Simulation summary

compound	symmetry	functional	result
ZrNpCe<sub>2</sub>N<sub>6</sub>	P2<sub>1</sub>/c, monoclinic	r2SCAN meta-GGA	electrons per atom (filled shells, Ce 5d) 1.7; band centre from the valence band top (filled shells, Ce 5d) -2.75 eV; electrons per atom (filled shells, Ce 4f) 0.9; band centre from the valence band top (filled shells, Ce 4f) -1.28 eV; electrons per atom (filled shells, Np 6d) 1.8; band centre from the valence band top (filled shells, Np 6d) -3.14 eV
BiAu	P6<sub>3</sub>/mmc, hexagonal	r2SCAN+rVV10	electrons per atom (filled shells, Au 5d) 9.6; band centre from the Fermi level (filled shells, Au 5d) -4.97 eV; electrons per atom (filled shells, Bi 6s) 1.9; band centre from the Fermi level (filled shells, Bi 6s) -11.12 eV; electrons per atom (filled shells, Bi 6p) 3.3; band centre from the Fermi level (filled shells, Bi 6p) -3.36 eV
GaZn<sub>2</sub>Cu<sub>8</sub>	C2/m, monoclinic	r2SCAN meta-GGA	electrons per atom (filled shells, Cu 3d) 9.8; band centre from the Fermi level (filled shells, Cu 3d) -3.27 eV; electrons per atom (filled shells, Zn 3d) 10; band centre from the Fermi level (filled shells, Zn 3d) -7.76 eV; electrons per atom (filled shells, Ga 4s) 1.4; band centre from the Fermi level (filled shells, Ga 4s) -7.12 eV
RuC<sub>4</sub>O<sub>4</sub>	Ibam, orthorhombic	r2SCAN+rVV10	electrons per atom (filled shells, Ru 4d) 7.1; band centre from the valence band top (filled shells, Ru 4d) -3.05 eV; electrons per atom (filled shells, C 2p) 2.1; band centre from the valence band top (filled shells, C 2p) -6.78 eV; electrons per atom (filled shells, O 2p) 4.4; band centre from the valence band top (filled shells, O 2p) -7.17 eV
Ag<sub>4</sub>Mg<sub>2</sub>YLa	R-3m, rhombohedral	r2SCAN meta-GGA	electrons per atom (filled shells, La 5d) 2.6; band centre from the Fermi level (filled shells, La 5d) -1.71 eV; electrons per atom (filled shells, La 4f) 0.1; band centre from the Fermi level (filled shells, La 4f) -2.03 eV; electrons per atom (filled shells, Y 4d) 2.5; band centre from the Fermi level (filled shells, Y 4d) -1.95 eV
Sn<sub>3</sub>Hf<sub>5</sub>Ge	P6<sub>3</sub>/mcm, hexagonal	r2SCAN meta-GGA	electrons per atom (filled shells, Ge 4s) 1.3; band centre from the Fermi level (filled shells, Ge 4s) -9.30 eV; electrons per atom (filled shells, Ge 4p) 2.9; band centre from the Fermi level (filled shells, Ge 4p) -3.35 eV
Al<sub>4</sub>Pd<sub>4</sub>Mg<sub>5</sub>	I4/m, tetragonal	r2SCAN meta-GGA	electrons per atom (filled shells, Pd 4d) 9.5; band centre from the Fermi level (filled shells, Pd 4d) -3.90 eV; electrons per atom (filled shells, Al 3p) 2.5; band centre from the Fermi level (filled shells, Al 3p) -3.82 eV
Sn<sub>2</sub>AlMgBa	I-4m2, tetragonal	r2SCAN meta-GGA	electrons per atom (filled shells, Ba 5p) 6.0; band centre from the Fermi level (filled shells, Ba 5p) -14.08 eV; electrons per atom (filled shells, Al 3p) 2.3; band centre from the Fermi level (filled shells, Al 3p) -3.53 eV; electrons per atom (filled shells, Sn 5s) 1.6; band centre from the Fermi level (filled shells, Sn 5s) -7.37 eV
CoZr<sub>3</sub>Ge<sub>2</sub>	Pnma, orthorhombic	r2SCAN meta-GGA	electrons per atom (filled shells, Zr 4d) 3.1; band centre from the Fermi level (filled shells, Zr 4d) -2.02 eV; electrons per atom (filled shells, Co 3d) 7.9; band centre from the Fermi level (filled shells, Co 3d) -2.04 eV; electrons per atom (filled shells, Ge 4s) 1.3; band centre from the Fermi level (filled shells, Ge 4s) -9.11 eV
MgMn<sub>3</sub>P<sub>4</sub>O<sub>14</sub>	P2<sub>1</sub>/c, monoclinic	r2SCAN+U	electrons per atom (filled shells, Mn 3d) 5.2; band centre from the valence band top (filled shells, Mn 3d) -2.17 eV; electrons per atom (filled shells, P 3p) 1.1; band centre from the valence band top (filled shells, P 3p) -6.53 eV; electrons per atom (filled shells, O 2p) 5.1; band centre from the valence band top (filled shells, O 2p) -4.19 eV
SnRhLa<sub>4</sub>	P2<sub>1</sub>/m, monoclinic	r2SCAN meta-GGA	electrons per atom (filled shells, La 5d) 2.1; band centre from the Fermi level (filled shells, La 5d) -1.56 eV; electrons per atom (filled shells, La 4f) 0.1; band centre from the Fermi level (filled shells, La 4f) -1.55 eV; electrons per atom (filled shells, Rh 4d) 8.2; band centre from the Fermi level (filled shells, Rh 4d) -2.76 eV
Ni2HfGe	Cmcm	r2SCAN meta-GGA	electrons per atom (filled shells, Ni 3d) 8.8; band centre from the Fermi level (filled shells, Ni 3d) -2.25 eV; electrons per atom (filled shells, Hf 5d) 3.1; band centre from the Fermi level (filled shells, Hf 5d) -2.87 eV; electrons per atom (filled shells, Ge 4s) 1.4; band centre from the Fermi level (filled shells, Ge 4s) -9.80 eV